{"compound": "VNiCuZn", "space_group": "P4mm", "method": "DFT-r2SCAN", "L*": 79, "redness (a*)": -1, "CIE 1976 b* coordinate": 0.00, "C* (CIELAB color)": 1}
{"compound": "double perovskite Ba2CoReO6", "method": "DFT-HSE06", "calculated lowest direct bandgap [eV]": 1.24}
{"compound": "La2PdSi2", "space_group": "C2/m", "method": "DFT-r2SCAN", "unscreened intraband plasma energy [eV]": 1.75, "minimum principal-axis bare plasma energy ħω_p,min [eV]": 1.35, "lowest plasmon energy [eV]": 13.40, "solar-weighted absorptance of an optically thick sample [%]": 52, "daylight transmission at 10 nm thickness [%]": 29, "spectral width of the indefinite-permittivity range [eV]": 0.00}
{"compound": "rhombohedral Tl6TaCl12", "space_group": "R-3", "method": "r²SCAN+rVV10", "total spin mag. moment incl. SO coupling [μB per formula unit]": 0.72}
{"compound": "monoclinic Cs2RbNpBr6", "space_group": "P21/c", "system": "237Np Mössbauer effect", "method": "DFT-r2SCAN", "Np isomer shift relative to NpAl2 [mm/s]": 29}
{"compound": "orthorhombic Y3Mg2Au3Zn", "space_group": "Amm2", "method": "DFT-r2SCAN", "wavelength of the reflectance dip [nm]": 720, "reflectance R(λ_dip) [%]": 54}
{"compound": "CsAs3O8", "space_group": "C2/c", "method": "DFT-r2SCAN", "slope of Eg versus pressure [meV/GPa]": 93.3, "calculated derivative of the band gap with respect to ln V [eV]": -6.11, "calculated derivative of the smallest direct gap with respect to ln V [eV]": -6.11, "bulk modulus B [GPa]": 65.5}
{"compound": "hexagonal Sr7Ge3", "space_group": "P63mc", "method": "DFT-r2SCAN", "B/G ratio": 1.97, "P-wave velocity VP [km/s]": 3.30, "transverse acoustic velocity [km/s]": 1.82, "vm [km/s]": 2.03, "T_Debye [K]": 179, "theoretical minimum κL [W/m-K]": 0.34}
{"compound": "MgTiV(PO4)3", "space_group": "Cc", "method": "r²SCAN+U", "bulk modulus K [GPa]": 138}
{"compound": "orthorhombic Cs2ReO3Cl3", "space_group": "Pnma", "method": "r²SCAN+rVV10", "electron DOS effective mass [m₀]": 11, "NC (300 K) [cm⁻³]": 9.3e+20, "E_CB2 − E_CB1 [eV]": 0.00, "effective mass of holes [m₀]": 2.1, "density of states effective mass of holes [m₀]": 8.6, "300 K effective density of valence-band states NV [cm⁻³]": 6.3e+20}
{"compound": "monoclinic Sc4RuAl", "space_group": "C2/c", "method": "DFT-r2SCAN", "abs. cross section per particle volume (small sphere in water, 400–700 nm) [μm²/μm³]": 18, "abs. cross section per particle volume (small sphere in water, 700–1350 nm) [μm²/μm³]": 6.4}
{"compound": "tetragonal BaSrMg2Bi4", "space_group": "I4mm", "method": "r²SCAN+rVV10", "5p orbital population per Ba atom (occupied states)": 6.0, "occupied Ba 5p band center relative to the Fermi level [eV]": -13.85, "6s orbital population per Bi atom (occupied states)": 1.8, "occupied Bi 6s band center relative to the Fermi level [eV]": -10.64, "6p orbital population per Bi atom (occupied states)": 4.3, "occupied Bi 6p band center relative to the Fermi level [eV]": -2.12}
{"compound": "monoclinic KC6HO4Cl2·2H2O", "space_group": "P21/c", "method": "r²SCAN+rVV10 shifted to the HSE06 gap", "calculated blueshift of the absorption onset from the bandgap [eV]": 0.01, "photon energy hν at the 10 per micron onset of direct absorption [eV]": 2.27, "α_dir(589 nm) [per μm]": 0.00, "theoretical maximum power conversion efficiency of a 0.5 μm thick solar cell from direct absorption [%]": 16.7}
{"compound": "triclinic C12H12N10NiO4S2", "space_group": "P-1", "method": "r²SCAN+rVV10 shifted to the HSE06 gap", "refractive index at 589 nm in a direction 37° from the a axis": 1.56, "refractive index n for 589 nm light polarised at 30° to the c axis": 1.76, "refractive index at 589 nm in a direction 54° from the a axis": 2.17}
{"compound": "monoclinic Zr2Se3", "space_group": "Cc", "method": "DFT-r2SCAN", "Zr 4d PDOS at EF (states/eV/Zr atom)": 1.03, "Se 4p PDOS at EF (states/eV/Se atom)": 0.11}
{"compound": "orthorhombic Mo3Mn3B8", "space_group": "Pmm2", "method": "DFT-r2SCAN", "magnetic moment [μ_B/atom]": 0.00}